DFT results

elementary step cyclo[CCH(O)CH$_{2}$CH$_{2}$CHCHCH$_{2}$CH$_{2}$]* + O* -> cyclo[CCH(O)CH$_{2}$CH$_{2}$CCHCH$_{2}$CH$_{2}$]* + OH* on the Ir(100) surface / harmonic transition-state theory on rev-vdW-DF2 (remark: this method missed its lab check on barriers) / log10 of the forward rate coefficient in s⁻¹ per surface site at 200 °C, for unit coverages of the reactants 0.6 / log10 of the forward rate coefficient in s⁻¹ per surface site at 300 °C, for unit coverages of the reactants 2.9 / log10 of the forward rate coefficient in s⁻¹ per surface site at 400 °C, for unit coverages of the reactants 4.5 / 300 °C reverse rate constant per site at unit coverages, log10(k/s⁻¹) -2.2
the reaction CH3CH(CH3)OH* → CH3C(CH3)OH* + H* on Ru(0001) precovered with 3.1 Me-amd per nm², 1.59 nm² cell, Me-amd: N,N'-dimethylacetamidinate / harmonic transition-state theory on optB88-vdW//rev-vdW-DF2 (remark: the same calculation in rev-vdW-DF2 missed its lab check on clean surfaces' barriers; the barrier may be too high, as the path starts above the reactants' lowest state; may be too fast, as any rise to the separated fragments isn't counted) / log10 of the forward rate coefficient in s⁻¹ at 200 °C -6.0 / log10 of the forward rate coefficient in s⁻¹ at 300 °C -3.1 / log10 of the forward rate coefficient in s⁻¹ at 400 °C -1.1 / log10 γ (reaction probability per gas-phase collision with the surface, no blocking by the layer, 300 °C) -14.6
AlH(CH$_{3}$)$_{2}$(ads) → Al(CH$_{3}$)$_{2}$(ads) + H(ads) on Al$_{3}$Ta(110) (Al termination, Br precoverage 7.2 nm⁻²), A = 1.4 nm² / harmonic transition-state theory on RPBE//rev-vdW-DF2 (remark: the surface itself rearranges; the layer rearranges into a lower form than its reference; the layer has a lower arrangement that the search missed; the barrier may be too high, as the path starts above the reactants' lowest state; the saddle has no imaginary mode on a rigid slab; counts from the reactant's rearranged layer; the top may be too high, as its layer is in a higher form than the reactant's; may include a further rebuilding of the surface) / log10 of the forward rate coefficient in s⁻¹ at 200 °C -4.0 / log10 of the forward rate coefficient in s⁻¹ at 300 °C -1.2 / log10 of the forward rate coefficient in s⁻¹ at 400 °C 0.7
reaction Co(tmeda)Cl2* → CoCl2* + tmeda* on Co/Si-terminated CoSi(100) precovered with 14.1 Si per nm², 1.56 nm² cell, tmeda: tetramethylethylenediamine / harmonic transition-state theory on rev-vdW-DF2 (remark: this method missed its lab check on clean surfaces' barriers; the surface itself rearranges; an adsorbed state may be short-lived; a lower path, on which other bonds change too, may exist; only an estimate, as no saddle converged; may be too fast, as any rise to the separated fragments isn't counted; further bonds break past the saddle) / log10 of the forward rate coefficient in s⁻¹ at 200 °C 5.1 / log10 of the forward rate coefficient in s⁻¹ at 300 °C 6.7 / log10 of the forward rate coefficient in s⁻¹ at 400 °C 7.8
Rh(chd)(ads) + O(ads) → Rh(cyclo[CH$_{2}$CHCHCHCHCH])(ads) + OH(ads) on Rh(100), chd: 1,3-cyclohexadiene / harmonic transition-state theory on rev-vdW-DF2 (remark: this method missed its lab check on barriers; a lower path, on which other bonds change too, may exist) / log10 of the forward rate coefficient in s⁻¹ per surface site at 200 °C, for unit coverages of the reactants 3.3 / log10 of the forward rate coefficient in s⁻¹ per surface site at 300 °C, for unit coverages of the reactants 4.9 / log10 of the forward rate coefficient in s⁻¹ per surface site at 400 °C, for unit coverages of the reactants 6.1
AlHCl* → AlH* + Cl* on θ-CuAl$_{2}$(101) (Al/Cu-terminated) / harmonic transition-state theory on RPBE//rev-vdW-DF2 / log10 of the forward rate coefficient in s⁻¹ at 200 °C 7.6 / log10 of the forward rate coefficient in s⁻¹ at 300 °C 8.4 / log10 of the forward rate coefficient in s⁻¹ at 400 °C 9.0 / 300 °C reverse rate constant per site at unit coverages, log10(k/s⁻¹) 9.5
H$_{2}$* + Cl* → HCl* + H* on Al/Co-terminated CoAl(110) with a Cl precoverage of 7.7 per nm², A = 0.91 nm² / harmonic transition-state theory on RPBE//rev-vdW-DF2 (remark: it may split as it lands; DFT didn't follow the whole path) / log10 of the forward rate coefficient in s⁻¹ per surface site at 200 °C, for unit coverages of the reactants -0.2 / log10 of the forward rate coefficient in s⁻¹ per surface site at 300 °C, for unit coverages of the reactants 1.6 / log10 of the forward rate coefficient in s⁻¹ per surface site at 400 °C, for unit coverages of the reactants 2.8
step MoCl$_{4}$* + Si* → MoCl$_{3}$* + SiCl* on Si-terminated tetragonal MoSi$_{2}$(112) at a pre-existing Si coverage of 16.9 per nm², A = 1.24 nm² / harmonic transition-state theory on optB88-vdW//rev-vdW-DF2 (remark: the same calculation in rev-vdW-DF2 missed its lab check on clean surfaces' barriers; the surface itself rearranges; the layer rearranges into a lower form than its reference; the layer has a lower arrangement that the search missed; may be too fast, as any rise to the separated fragments isn't counted) / log10 of the forward rate coefficient in s⁻¹ per surface site at 200 °C, for unit coverages of the reactants 7.2 / log10 of the forward rate coefficient in s⁻¹ per surface site at 300 °C, for unit coverages of the reactants 8.3 / log10 of the forward rate coefficient in s⁻¹ per surface site at 400 °C, for unit coverages of the reactants 9.0
reaction TiCpCl3* → TiCpCl2* + Cl* on Al-terminated γ-TiAl(110) precovered with 6.6 H per nm², A = 1.37 nm² / harmonic transition-state theory on rev-vdW-DF2 (remark: this method missed its lab check on clean surfaces' barriers; the layer rearranges into a lower form than its reference; counts from the reactant's rearranged layer; the top may be too high, as its layer is in a higher form than the reactant's; may be too fast, as any rise to the separated fragments isn't counted) / log10 of the forward rate coefficient in s⁻¹ at 200 °C 11.4 / log10 of the forward rate coefficient in s⁻¹ at 300 °C 11.6 / log10 of the forward rate coefficient in s⁻¹ at 400 °C 11.7
surface reaction SiClI$_{2}$_ads → SiClI_ads + I_ads on CoSi$_{2}$(110), Co/Si termination / harmonic transition-state theory on RPBE//rev-vdW-DF2 (remark: the saddle has no imaginary mode on a rigid slab) / log10 of the forward rate coefficient in s⁻¹ at 200 °C 11.7 / log10 of the forward rate coefficient in s⁻¹ at 300 °C 11.9 / log10 of the forward rate coefficient in s⁻¹ at 400 °C 11.9 / 300 °C reverse rate constant per site at unit coverages, log10(k/s⁻¹) 9.6
MoO$_{2}$Cl$_{2}$(ads) → MoOCl$_{2}$(ads) + O(ads) on Mo$_{3}$Si(110) (Si termination, Mo precoverage 17.7 nm⁻²), A = 1.35 nm² / harmonic transition-state theory on RPBE//rev-vdW-DF2 (remark: an adsorbed state may be short-lived; it may split as it lands; the barrier may be far too high, as the path may not begin at the reactant's lowest pose; may be too fast, as any rise to the separated fragments isn't counted) / log10 of the forward rate coefficient in s⁻¹ at 200 °C 5.7 / log10 of the forward rate coefficient in s⁻¹ at 300 °C 6.9 / log10 of the forward rate coefficient in s⁻¹ at 400 °C 7.8
fragmentation of adsorbed CH$_{3}$CH(CH$_{3}$)NCHCHNC(CH$_{3}$)CH$_{3}$ into CH$_{3}$C(CH$_{3}$)NCHCH and CH$_{3}$CH(CH$_{3}$)N adspecies on Al-terminated Ni$_{2}$Al$_{3}$(10-11) / harmonic transition-state theory on rev-vdW-DF2 (remark: this method missed its lab check on barriers) / log10 of the forward rate coefficient in s⁻¹ at 200 °C 1.5 / log10 of the forward rate coefficient in s⁻¹ at 300 °C 3.6 / log10 of the forward rate coefficient in s⁻¹ at 400 °C 5.0 / 300 °C reverse rate constant per site at unit coverages, log10(k/s⁻¹) -1.6